| Compound | System | Functional | Remark | Result |
|---|---|---|---|---|
| one Cs adatom on free-standing graphene with a ring vacancy, i.e. six atoms of one hexagon missing | - | r2SCAN+rVV10 | this method missed its lab check | −ΔE_ads at the most stable site, relative to the free atom 3.09 eV; energy at the top of the pass-through barrier, relative to the atom far from the sheet -2.65 eV; most favourable site energy per Cs atom relative to bulk Cs -2.32 eV; relative energy of the pass-through transition state (zero: Cs atom in its bulk) -1.87 eV; energy of the most strongly bound site measured from the adatom state on the pristine sheet -1.35 eV; energy change from an adatom on the pristine sheet to the transition state for crossing the sheet -0.90 eV |
| one Cr atom on substrate-free monolayer 1H-MoSe2 with an isolated O_Se point defect in the top Se sublayer | at the saddle point for penetration through the sheet | r2SCAN+rVV10 | - | minimum Cr–Mo separation 2.40 angstrom; E_def(sheet) 5.32 eV |